[HSE06] Sc2Nb2Fe2SiGe3 in Cm, no. 8: cell volume per atom = 16 Å³/atom
[r2SCAN] NbSi2O6 in P-31m, no. 162, +1.5% uniaxial strain along [0001], other dimensions held: mean distance to the closest neighbouring atom = 1.817 Å, shortest Nb–neighbor distance in the first coordination shell = 2.086 Å, longest Nb–X distance (X = first-shell neighbor) = 2.086 Å